crystal & symmetry & functional & reflectivity for light of wavelength 450 nm [%] & reflectivity for light of wavelength 550 nm [%] & reflectivity for light of wavelength 633 nm [%] & reflectivity for light of wavelength 650 nm [%] \\
\hline
Ca2Cu15Ag2 & R-3m & r2SCAN & 56 & 60 & 73 & 75 \\
CaPdPtIn intermetallic & F-43m, #216 & r2SCAN & 44 & 61 & 72 & 73 \\
LaZnAsN & R3m, #160 & r2SCAN & 14 & 26 & 44 & 46 \\
Pd$_2$InO$_4$ (palladium indium oxide) & I4$_1$/a, #88 & r2SCAN & 26 & 23 & 20 & 20 \\
Ir2Ta9S6 & P-62m & r2SCAN & 46 & 49 & 52 & 52 \\
Ba2MgIn4Al3 & P-4m2 & r2SCAN & 62 & 58 & 59 & 58 \\
ZrNb$_5$ intermetallic & Cmmm, #65 & r2SCAN & 53 & 52 & 59 & 61 \\
ZrNbW$_6$ intermetallic & P4/mmm, #123 & r2SCAN & 54 & 53 & 59 & 60 \\
Ag$_2$CuSn intermetallic & F-43m, #216 & r2SCAN & 63 & 63 & 60 & 58 \\
BaAgZnSn$_2$ intermetallic & I-4m2, #119 & r2SCAN & 55 & 53 & 48 & 48 \\
SnTeSe & Pnma & r2SCAN+rVV10 & 45 & 42 & 45 & 45 \\
YbIr$_3$B$_2$ (ytterbium iridium boride) & P6/mmm, #191 & r2SCAN & 45 & 46 & 46 & 45 \\
Zr$_2$TaNi intermetallic & P4/mmm, #123 & r2SCAN & 56 & 66 & 69 & 68 \\
YScSn intermetallic & P4/nmm, #129 & r2SCAN & 48 & 49 & 51 & 52 \\
Zr$_8$Cu intermetallic & I4/mmm, #139 & r2SCAN & 55 & 54 & 62 & 64 \\
TaMn$_2$Al$_5$ intermetallic & I4/mmm, #139 & r2SCAN & 51 & 53 & 55 & 55 \\